formula	space group	theory	DOS near EF (about ±0.4 eV) [states/eV per atom]	spin polarization around the Fermi energy [%]	maximum spin magnetic moment on a single atom [μB]
Cr8Mn3Si5	Pm-3m	HSE06	0.308	-99.61	2.356